Within optB86b-vdW on r²SCAN geometries, Be migration by the vacancy mechanism in Nb2N in P-31m (on Nb's site, paired with a vacancy of Nb) (remark: not checked against measurements) is found to have a binding energy of the solute–vacancy pair (positive values mean binding) of 0.30 eV.
An In atom (bonded to 5 O; 3.02 Å from the defect) at an O vacancy holding one H (charge -1; as H on metal; the missing O was bonded to 3 In; nearest metals In at 1.7 Å, In at 1.8 Å, In at 2.2 Å, Zn at 3.1 Å and In at 3.2 Å) in glassy InGaZnO4 was studied in r²SCAN (remark: not checked against measurements; a learned potential made the glass; it may ionize in a larger cell; metals trap two of the electrons, and in HSE06 such forms are almost never as stable as charge +1; without the cell's charged background, about 0.2 eV higher per unit of positive charge; with the core hole its sign may differ), where its initial-state chemical shift of the In 1s binding energy from its mean in the defect-free film equals 0.43 eV and its In 1s BE shift (initial state only, same atom, defective minus pristine) equals -0.06 eV.
A Zn atom (bonded to 4 O; 3.07 Å from the defect) at interstitial H (charge +1; as a hydroxyl; nearest metals Ga at 2.4 Å, Ga at 2.5 Å, Ga at 2.6 Å, Zn at 2.9 Å and Zn at 3.1 Å) in a-Ga-Zn-O (cation ratio Ga:Zn = 1:1) was studied in HSE06 on r²SCAN geometries (remark: such values missed their lab check; a learned potential made the glass; includes a lasting rearrangement of the glass), where its ⁶⁷Zn NMR quadrupolar coupling parameter C_Q equals 26.7 MHz.
The band of the Si-O stretch of O bonded to Hf and Si (mixed with the Hf-O stretch of O bonded to Hf and Si; one mode per cell) at the reacting site after the step O-HfCl3* + H2 → O-HfHCl2* + HCl (earlier: HfCl4 binds at O-H and loses Cl as HCl) on α-cristobalite SiO2(101) with 4.9 single silanols per nm² (1.6 nm² cell) was studied in rev-vdW-DF2 (remark: not checked against measurements; the product may have lower forms), where its out-of-plane IR intensity per cell equals 290 km/mol.
Within ωB97M-V/C-PCM//B3LYP-D4, the aqueous cleavage of the Si-N bond of SiF3-NHCH3 (a cluster model of SiCN) by HF (3 further explicit waters, etchant at 1 mol/L, associative path) (remark: this method missed its lab check; the change with temperature is unreliable; ωB97M-V's Si-N barriers are far below those from measured etch rates) is found to have a log10 of the reaction rate per bond in 1/s from the Eyring equation at 80 °C with 1 M etchant of 0.7.
Within RPBE + transition-state theory with a kT/h prefactor, a C dangling bond back-bonded to three Si atoms near the interface of SiO2 on the polar faces of 4H-SiC (model 4) (0.7 Å into the 4H-SiC from interface 2, the C face, (000-1), of 4H-SiC against SiO2, total charge 0, reaction: C• + H2 → C-H + H) (remark: one path at one site in one model; the same calculation in HSE06 missed its lab check) is found to have a log10 of the ZPE-corrected forward rate constant in s⁻¹ at 125 °C of 8.4 and a log10 of the ZPE-corrected forward rate constant in s⁻¹ at 400 °C of 10.5.
Within r²SCAN, N on O's site next to N on O's site in cubic Sc2O3 in Ia-3 (charge +1, C2 symmetry, local vibrational mode: the only one, mainly a stretch of N-N) is found to have a KE(N)/KE(mode) for one of the defect's two N atoms of 0.50, a modal KE fraction on the other defect N of 0.50 and a vibration angle from a ⟨110⟩ direction for the other defect N atom of 9 deg.
Within DD-PBE0 on HSE06 geometries, C on Al's site next to Si on Al's site in α-Al2O3 in R-3c (charge +1, spin 1/2, about C3 symmetry, nucleus: Al with 6 O at 1.82 to 2.17 Å, 3.0 Å from the atom with the most spin, mean of 3 alike) is found to have an e²qQ/h of ²⁷Al of 5.13 MHz and a spin density integrated over the atom's Voronoi cell of 0.003 electrons.
N_i migration in hexagonal Os (osmium) in P6_3/mmc was studied in RPBE on rescaled r²SCAN geometries (remark: the same calculation in r2SCAN missed its lab check on diffusivities; reaching this path from the most stable site may cost more), where its classical migration barrier in the [001] direction (no zero-point correction) equals 1.10 eV and its activation energy for migration parallel to [001] including r2SCAN zero-point energy equals 1.07 eV.
Within RPBE//rev-vdW-DF2, SiH4 adsorbed on Si-terminated PtSi(011) (axes b < a < c) precovered with 5.1 F per nm² (1.58 nm² cell) (remark: the same calculation in rev-vdW-DF2 missed its lab check on clean surfaces; it may split as it lands) is found to have an adsorption energy (negative values indicate binding) of 0.29 eV and a weakening of adsorption relative to the clean surface (positive if weaker) of 0.17 eV.
Within LAK on r²SCAN geometries, a Ga atom (bonded to 5 O at 1.89 to 1.99 Å) in a-In-Ga-O (cation ratio In:Ga = 1:2) (defect-free, quenched sample 6) (remark: such values missed their lab check; a learned potential made the glass; the sign means little, as η is near 1) is found to have a ⁷¹Ga quadrupolar coupling constant C_Q of -11.4 MHz.
Within rev-vdW-DF2, Pt in place of one N atom 0.8 Å below the N-terminated ε-TaN(10-11) surface (Pt relaxes off the site) is found to have a z(Pt) − z(top atoms of clean surface) of 0.49 angstrom, a displacement Δr of Pt from its nominal lattice site of 1.36 angstrom, a closest platinum–nitrogen contact distance of 2.48 angstrom, a closest platinum–tantalum contact distance of 2.55 angstrom, a QTAIM charge of Pt of -1.02 e and a maximum atomic displacement d_max in the host of 0.13 angstrom.
Within harmonic transition-state theory on RPBE//rev-vdW-DF2, F–Si bond cleavage in adsorbed SiF on Rh(100), leaving F* and Si* is found to have a log10(k1/s⁻¹), forward step, T = 200 °C of -10.1, a log10(k1/s⁻¹), forward step, T = 300 °C of -6.1, a log10(k1/s⁻¹), forward step, T = 400 °C of -3.2 and a log10 of the site-normalized backward rate constant in s⁻¹ at unit coverages, 300 °C of 7.7.
The Pd_Al defect in wurtzite aluminum nitride in P6_3mc (charge +1, spin 1, about C3v symmetry, nucleus: N with 4 Al at 1.87 to 1.90 Å, 4.79 Å from the atom with the most spin, mean of 6 alike) was studied in PBEsol on HSE06 geometries, where its ¹⁴N Fermi contact hyperfine constant equals 1.03 MHz, its dipolar hyperfine coupling T of ¹⁴N (A∥ = A_iso + 2T) equals 0.70 MHz, its e²Qq/h (¹⁴N) equals -0.04 MHz and its spin density integrated over the atom's Voronoi cell equals 0.025 electrons.
Within GGA-PBEsol, the Si_i defect in orthorhombic Ni2Si (dinickel silicide) in Pnma (remark: the same calculation in r2SCAN missed its lab check on diffusion in compounds; its lowest form is Si on Ni's site plus Ni interstitial) is found to have an Esp − E_unrec (∥ a), saddle point minus unreconstructed defect of 0.36 eV.
Within r²SCAN+rVV10, Be/Sn co-substituted wurtzite GaN with cation-site fractions of 4.17% Be and 4.17% Sn (stress-free, one quasi-random Ga44Be2Sn2N48 cell, uniform polarization reversal through the layered hexagonal structure) (remark: this method missed its lab check; real films switch at far lower fields) is found to have an intrinsic switching field from the maximum slope of the energy path, forward of 36.5 MV/cm and a backward-switching intrinsic Ec, from the steepest gradient of the energy–polarization path of 36.5 MV/cm.
Within r²SCAN+rVV10, the reaction Sr-O + NH3 → Sr-NH2 + H-O of one molecule with one Sr-O bond in SrTiO3 with an amorphous structure (mean over 3 typical bonds) (remark: this method missed its lab check on reaction energies; a learned potential made the glass; the search is unsure in glasses with a metal; at some sites the attacked bond doesn't fully break) is found to have an energy change on reaction, starting from the free gas and the gas-free glass (negative when favoured) of 1.20 eV.
The H_i–O_i complex in monoclinic hafnia (net spin 0 μB at charge +1 and 1 μB at charge 0, in a metastable form at charge 0) was studied in r²SCAN (remark: one charge is never the lowest (negative U); from an extrapolated curve; such barriers missed their lab check, and real ones can be far lower), where its electron capture barrier Eb (classical, CCD, initial charge state q = +1) equals 0.02 eV and its Marcus-theory energy barrier to electron capture, initial charge +1 equals 0.00 eV.
An O atom (neighbours Zn at 1.96 Å (which has 4 O), In at 2.15 Å (5 O), In at 2.15 Å (4 O), Zn at 2.21 Å (5 O); 2.2 Å from the defect) at an O vacancy (charge +2; the missing O was bonded to 1 In and 3 Zn; nearest metals Zn at 2.0 Å, Zn at 2.1 Å, Zn at 2.5 Å, In at 2.8 Å and In at 2.9 Å) in a-In-Zn-O (cation ratio In:Zn = 1:2) (1 eV broadening, energy scale calibrated to ZnO's measured peak) was studied in r²SCAN with half a core hole (remark: such values missed their lab check; a learned potential made the glass; includes a lasting rearrangement of the glass), where its O K-edge XANES onset energy at σ = 0.25 Mb equals 531.17 eV, its centre of gravity of the oxygen K-edge X-ray absorption spectrum over 528–548 eV equals 538.50 eV, its photon energy of the 1st of 3 absorption maxima at the oxygen K edge equals 533.5 eV, its absorption peak position E_peak at the O K edge (peak 2 of 3) equals 537.3 eV and its O K-edge XANES peak position (peak 3 of 3) equals 543.3 eV.
the reaction Co(CH2CHCH2)(CO)3* → Co(CO)3* + CH2CHCH2* on Si-terminated CoSi2(111) precovered with 6.1 Co per nm² (1.49 nm² cell) was studied in harmonic transition-state theory on optB88-vdW//rev-vdW-DF2 (remark: the same calculation in rev-vdW-DF2 missed its lab check on clean surfaces' barriers; a bond is so stretched that an adsorbate may be little more than its pieces; the barrier may be far too high, as the path may not begin at the reactant's lowest pose; a lower path, on which other bonds change too, may exist; only an estimate, as no saddle converged; may be too fast, as any rise to the separated fragments isn't counted), where its log10(k1/s⁻¹), forward step, T = 200 °C equals 1.0, its log10(k1/s⁻¹), forward step, T = 300 °C equals 2.9 and its log10(k1/s⁻¹), forward step, T = 400 °C equals 4.2.
The Li_Ga defect in zinc-blende gallium(III) phosphide in F-43m (charge -1, spin 1/2, about C3v symmetry, nucleus: Ga with 4 P at 2.31 to 2.38 Å, 4.6 Å from the atom with the most spin, mean of 6 alike) was studied in DD-PBE0 on HSE06 geometries, where its spin density integrated over the atom's Voronoi cell equals 0.000 electrons.
W on Al's site in InAl3P4 in P-43m (an ordered alloy) was studied in r²SCAN (remark: this charge state isn't settled), where its Bader charge of the W atom in charge state 0 equals 1.05 e and its Bader charge of the W atom in charge state -1 equals 0.88 e.
Within r²SCAN, a complex of hydrogen with silicon-site boron close to where Si4O5N2 meets (001)-oriented Si (3.5 Å into the Si from interface 1) (remark: one site in one model; not checked against measurements) is found to have an energy gained on binding H from an interstitial site 5.5 Å deep in the Si (positive if bound), with EF at the Si valence-band maximum of 1.05 eV, a binding energy Eb vs. H_i located 5.5 Å into the Si (EF at mid-gap of Si, positive = bound) of 1.05 eV and a hydrogen binding energy relative to its interstitial position 5.5 Å into the silicon (Fermi energy at the conduction-band minimum of Si, positive if favourable) of 0.74 eV.
hexagonal MoS2 (molybdenum disulphide) in P6_3/mmc (2H polytype, in shear on (0001) along [1-100], other stresses relaxed) was studied in r²SCAN+rVV10 (remark: this method missed its lab check), where its ideal shear strength τ_max (first peak of true stress vs. strain) equals 0.57 GPa and its ratio of ideal shear strength to shear modulus equals 0.037.